First-principles data

Calculations on a Cl atom (bonded to Si, and to Ru of the surface) of intact adsorbed SiMe3Cl on adsorbate-free Ru (0001) facet (coverage 0.99 per nm²) with r²SCAN ΔSCF on r²SCAN+rVV10 geometries (remark: its lab check passed, but had no case like this; at best metastable, as a reacted form is lower) yield a Cl 2p3/2 binding energy (referenced to the Fermi level, calibrated to one measured line) of 199.77 eV.
With r²SCAN ΔSCF on r²SCAN+rVV10 geometries, we obtain for a Cl atom (in Cl5Si2; bonded to Si; one of 2 alike) of reacted Si2Cl6 (split into Cl5Si2 (on Al and O) and Cl (on Al)) on bare α-Al₂O₃ (0001) substrate (coverage 0.73 per nm²) (remark: its lab check passed, but had no case like this; other products may be lower) a Cl 2p3/2 BE (vs. E_vac of the adsorbate-free surface, one-point calibration to experiment) of 204.50 eV.
Calculations on a Cl atom (in Cl3Hf; bonded to Hf; one of 3 alike) of the adsorbed product of the step Si-H* + HfCl4 → Si-HfCl3* + HCl on H/Si(110) (1 ML, one H on each top Si) (coverage 0.80 per nm²) with HSE06 ΔSCF on r²SCAN+rVV10 geometries (remark: its lab check passed, but had no case like this; the product may have lower forms) yield a Cl 2p3/2 BE (vs. E_vac of the adsorbate-free surface, one-point calibration to experiment) of 204.42 eV.
With HSE06 ΔSCF on r²SCAN+rVV10 geometries, we obtain for a Cl atom (bonded to Ta; Cl-Ta 2.33 Å) of intact adsorbed TaCl5 on hydroxylated (1̄11) surface of monoclinic HfO₂ with 2.3 terminal and 2.3 bridging OH groups per nm² (coverage 0.76 per nm²) (remark: its lab check passed, but had no case like this; a bond of the surface opens) a Cl 2p3/2 BE (vs. E_vac of the adsorbate-free surface, one-point calibration to experiment) of 203.69 eV.
Calculations on a Cl atom (in CH4Cl2HfN; bonded to Hf; one of 2 alike) of the adsorbed product of the step O-HfCl3* + MeNH2 → O-HfCl2(NHMe)* + HCl (earlier: HfCl4 binds at O-H and loses Cl as HCl) on low-cristobalite SiO₂ (101) facet terminated by single silanols at 4.9/nm² (coverage 0.61 per nm²) with HSE06 ΔSCF on r²SCAN+rVV10 geometries (remark: its lab check passed, but had no case like this; the product may have lower forms) yield a Cl 2p3/2 BE (vs. E_vac of the adsorbate-free surface, one-point calibration to experiment) of 204.74 eV.
Calculations on a Cl atom (bonded to Si, and to Ru of the surface; one of 2 alike) of intact adsorbed SiCl4 on bare RuAl(110) (coverage 1.00 per nm²) with r²SCAN ΔSCF on r²SCAN+rVV10 geometries (remark: its lab check passed, but had no case like this; at best metastable, as a reacted form is lower) yield a Cl 2p3/2 binding energy (referenced to the Fermi level, calibrated to one measured line) of 200.73 eV.
Calculations on a Cl atom (bonded to Mo, and to Si of the surface; one of 2 alike) of intact adsorbed MoCl5 on clean NiSi(010) (Pnma setting, b the shortest axis) (coverage 0.89 per nm²) with r²SCAN ΔSCF on r²SCAN+rVV10 geometries (remark: its lab check passed, but had no case like this; the thin slab distorts; the surface is metastable, as it has a lower form; partly dissociated, with a bond stretched by over 18%; at best metastable, as a reacted form is lower) yield a Cl 2p3/2 binding energy (referenced to the Fermi level, calibrated to one measured line) of 199.04 eV.
Calculations on a Cl atom (bonded to 3 Mo of the surface; one of 2 alike) of reacted TaCl5 (split into Cl3Ta (on Mo) and 2 × Cl (on Mo)) on adsorbate-free Mo (110) facet (coverage 0.89 per nm²) with PBEsol ΔSCF on r²SCAN+rVV10 geometries (remark: its lab check passed, but had no case like this; other products may be lower) yield a Cl 2p3/2 binding energy (referenced to the Fermi level, calibrated to one measured line) of 199.51 eV.
With PBEsol ΔSCF on r²SCAN+rVV10 geometries, we obtain for a Cl atom (in Cl5W; bonded to W, and to Ir of the surface; one of 4 alike) of reacted WCl6 (split into Cl5W (on Ir) and Cl (on Ir)) on adsorbate-free Ir (111) facet (coverage 0.98 per nm²) (remark: its lab check passed, but had no case like this; other products may be lower) a Cl 2p3/2 binding energy (referenced to the Fermi level, calibrated to one measured line) of 198.38 eV.
Calculations on a Cl atom (bonded to In, and to Zn of the surface) of intact adsorbed InCl3 on bare amorphous InGaZnO4 (coverage 0.86 per nm²) with PBEsol ΔSCF on r²SCAN+rVV10 geometries (remark: its lab check passed, but had no case like this; one small patch, and a learned potential made the glass) yield a Cl 2p3/2 BE (vs. E_vac of the adsorbate-free surface, one-point calibration to experiment) of 204.70 eV.
Calculations on a Cl atom (bonded to 3 Cu of the surface; one of 2 alike) of reacted Cl2 (split into 2 × Cl (on Cu)) on adsorbate-free Cu (111) facet (coverage 1.14 per nm²) with RPBE ΔSCF on r²SCAN+rVV10 geometries (remark: other products may be lower) yield a Cl 2p3/2 binding energy (referenced to the Fermi level, calibrated to one measured line) of 198.37 eV.
With PBEsol ΔSCF on r²SCAN+rVV10 geometries, we obtain for a Cl atom (bonded to Mo, and to Al of the surface; Cl-Mo 2.68 Å, Cl-surface Al 2.25 Å) of intact adsorbed MoOCl4 on pristine NiAl(110) (coverage 1.08 per nm²) (remark: its lab check passed, but had no case like this; may be in another magnetic state; at best metastable, as a reacted form is lower) a Cl 2p3/2 binding energy (referenced to the Fermi level, calibrated to one measured line) of 198.40 eV.
Calculations on a Cl atom (in Cl3Hf; bonded to Hf; one of 3 alike) of the adsorbed product of the step N-H* + HfCl4 → N-HfCl3* + HCl on amorphous Si3N4 with 4.3 NH2 and 4.3 NH per nm² (coverage 0.86 per nm²) with PBEsol ΔSCF on r²SCAN+rVV10 geometries (remark: its lab check passed, but had no case like this; one small patch, and a learned potential made the glass; the surface is metastable, as it has a lower form; the product may have lower forms) yield a Cl 2p3/2 BE (vs. E_vac of the adsorbate-free surface, one-point calibration to experiment) of 202.62 eV.